Calculated properties

According to HSE06-D3(BJ)//r²SCAN+rVV10, the reaction Cl* + H* → HCl(g) (recombinative desorption) at two neighbouring top atoms (Si-Cl and Si-H) on otherwise hydrogen-terminated Si(111) surface (1.15 nm² supercell) (remark: r2SCAN+rVV10 missed its lab check on barriers; the saddle may be that of another motion) has a forward activation energy of 3.10 eV, an E_a,rev (from adsorbed products) of 0.03 eV and a maximum uphill energy along the full pathway through desorption, from any state to any later one of 3.18 eV.
According to r²SCAN+rVV10, the reaction MoOCl3* + H2 → MoHOCl2* + HCl on methylated amorphous SiO2 (a model of SiOCH), with 2.8 Si-CH3 and 1.4 OH per nm², carrying the product of O-H* + MoOCl4 → O-MoOCl3* + HCl (1.45 nm² cell) (remark: not checked against measurements; one patch of a glass that a learned potential made; the reference surface relaxed to a lower form; the slab may have a lower form) has an E_a from the adsorbed state of 1.18 eV, a TS energy relative to separated reactants of 1.11 eV, a reaction energy with the products still adsorbed, referenced to the separated reactants of 0.62 eV, an energy of the separated products relative to the separated reactants of 0.85 eV and a desorption energy E_des of the gas-phase product of 0.23 eV.
According to optB88-vdW//r²SCAN+rVV10, the reaction RuCp2 → Ru(C5H5)* + C5H5* (RuCp2 = bis(cyclopentadienyl)ruthenium) on amorphous HfO2 with 6.7×10¹⁴ OH/cm² (surface cell area 1.19 nm²) (remark: r2SCAN+rVV10 missed its lab check on barriers; a higher saddle may lie on the way; a lower path may exist; crowded by its periodic images; one patch of a glass that a learned potential made; the saddle covers only part of the step; the saddle may be that of another motion) has an E_a from the adsorbed state of 2.66 eV and a TS energy relative to separated reactants of 1.53 eV.
At the r²SCAN+rVV10 level, the etch step *MoCl3 + *Cl → MoCl4(g) (the Mo is an adatom, and takes Cl from the terrace) on Mo(110) whose terrace holds 5.4 Cl atoms per nm² (1.12 nm² supercell) (remark: not checked against measurements; a structure isn't fully relaxed) shows a barrier height of 0.23 eV and a reverse activation barrier relative to the adsorbed products of 0.54 eV.
At the r²SCAN+rVV10 level, the etch step HBr(g) → Br (on 1 Zr) + H (on 1 N) (HBr splitting its H-Br bond, starting over Zr and N) on bare ZrN(100) surface (1.36 nm² supercell) (remark: not checked against measurements; no saddle was found) shows a barrier height measured from the initial state of the reaction path of 0.00 eV.
According to rev-vdW-DF2//r²SCAN+rVV10, the reaction BH3(g) → BH2* + H* (dissociative adsorption; BH2 goes to the Ge atom and H to the Si atom) at the two atoms of one dimer (bare Si and bare Ge) on otherwise H-covered Si(001) with a (2×1) reconstruction (2.36 nm² supercell) (remark: r2SCAN+rVV10 missed its lab check on barriers) has an activation barrier from the adsorbed state of 0.07 eV and a transition state energy with respect to the isolated reactants of -1.66 eV.
At the r²SCAN+rVV10 level, the reaction [C4H10N]H* + RuO4 → [C4H10N]ORuO2(OH)* at a full inhibitor layer of butylamine (bound by BuNH2 → C4H11N*; 1.7 per nm²) on amorphous Si3N4, surface groups: 4.3 NH2/nm² + 4.3 NH/nm² (surface cell area 1.16 nm²) (remark: not checked against measurements; its edge-sharing tetrahedra may be unusually reactive; one patch of a glass that a learned potential made; the adsorbed precursor is ionized, so this holds only at about one per cell; the slab has a lower form) shows an E_a from the adsorbed state of 0.98 eV.
According to r²SCAN+rVV10, the reaction O-H* + SiMe3Cl → O-SiMe3* + HCl (SiMe3Cl = chlorotrimethylsilane) on amorphous Al2O3 with 7.2 OH per nm² (1.11 nm² cell) (remark: this method missed its lab check on barriers; a lower path may exist; one patch of a glass that a learned potential made; other bonds change too; the slab has a lower form) has an E_a from the adsorbed state of 0.38 eV, a TS energy relative to separated reactants of -0.32 eV and a largest barrier from any local minimum along the path of 0.70 eV.
According to r²SCAN+rVV10, the etch step HCl(g) → Cl (on 2 Sr) + H (on 1 OH) (HCl splitting its H-Cl bond, starting over Sr and O) on hydroxylated tetragonal SrTiO3(001), SrO-ended, with 3.3 OH that bridge two Sr and 3.3 lattice OH per nm² (1.21 nm² supercell) (remark: not checked against measurements; no saddle was found; the surface is metastable, as it has a lower form) has a barrier height measured from the initial state of the reaction path of 0.00 eV.
At the RPBE//r²SCAN+rVV10 level, the reaction SiH2Cl2(g) → SiHCl2* + H* (dissociative adsorption) at the two atoms of one dimer (bare Si and bare Si) on clean Si(001)-2×1, with one Sn atom in the nearest like top site that isn't bonded to the site (2.36 nm² cell) (remark: r2SCAN+rVV10 missed its lab check on barriers) shows an activation barrier from the adsorbed state of 0.23 eV, a transition state energy with respect to the isolated reactants of 0.40 eV, a reverse activation barrier E_a(rev) of 1.99 eV and an overall activation energy, largest rise from any state to a later one of 0.40 eV.
According to rev-vdW-DF2//r²SCAN+rVV10, the reaction AlH3(NMe3) → AlH3* + NMe3* (AlH3(NMe3) = trihydrido(trimethylamine)aluminium) on clean copper (111) surface (surface cell area 0.88 nm²) (remark: r2SCAN+rVV10 missed its lab check on barriers; the saddle may be that of another motion) has an E_a from the adsorbed state of 0.71 eV and a TS energy relative to separated reactants of -0.77 eV.
At the optB88-vdW//r²SCAN+rVV10 level, the reaction Si(nPr)Cl3 → SiC3H7* + Cl* + Cl* + Cl* (Si(nPr)Cl3 = trichloro(propyl)silane) on bare Ru(0001) (1.01 nm² cell) (remark: r2SCAN+rVV10 missed its lab check on barriers) shows an E_a from the adsorbed state of 0.64 eV and a TS energy relative to separated reactants of -0.28 eV.